## hexagonal wurtzite ZnO(0001) surface hydroxylated with 5.6 bridge-bonded OH per nm², reaction O-Sn(NMe2)3* + H2O → O-Sn(NMe2)2(OH)* + HNMe2 (co-reactant's ligand exchange; following O-H* + Sn(NMe2)4 → O-Sn(NMe2)3* + HNMe2; the grafted Sn is bonded to one O and one OH of the surface), periodic surface cell, 1.08 nm²
transition-state theory on r²SCAN+rVV10 results
remark: this method missed its lab check on barriers; a higher saddle may lie on the way; the barrier may be largely the molecule's release from another site; the polar slab has an unscreened field
log10 of the rate of crossing the barrier in s⁻¹ (from the gas at 1 Torr, per free site, 300 °C): 3.0
log10 of the rate of crossing the barrier in s⁻¹ (from the gas at 1 Torr, per free site, 400 °C): 2.9
log10 of the rate constant of crossing the barrier in s⁻¹ (from the adsorbed state, 100 °C): -1.4
log10 of the rate constant of crossing the barrier in s⁻¹ (from the adsorbed state, 200 °C): 1.8
log10 of the rate constant of crossing the barrier in s⁻¹ (from the adsorbed state, 300 °C): 3.9
log10 of the rate constant of crossing the barrier in s⁻¹ (from the adsorbed state, 400 °C): 5.4

## F/Si(100)-(2×1) with F-Si-Si-F dimers, etch step (*Si)2(*SiF)Si• + SF4(g) → (*Si)2(*SiF)SiF + SF3(g) (the dangling bond taking F from SF4), supercell cross-section 1.18 nm²
transition-state theory on r²SCAN+rVV10 results
remark: this method missed its lab check on barriers; semilocal DFT tends to lower or remove radicals' barriers
log10 of the rate of crossing the barrier in s⁻¹ (from the gas at 1 Torr, per free site, 25 °C): 3.4
log10 of the rate of crossing the barrier in s⁻¹ (from the gas at 1 Torr, per free site, 250 °C): 2.9
log10 of the rate of crossing the barrier in s⁻¹ (from the gas at 1 Torr, per free site, 600 °C): 2.9
log10 of the rate constant of crossing the barrier in s⁻¹ (from the adsorbed state, 25 °C): 7.6
log10 of the rate constant of crossing the barrier in s⁻¹ (from the adsorbed state, 250 °C): 10.2
log10 of the rate constant of crossing the barrier in s⁻¹ (from the adsorbed state, 600 °C): 11.5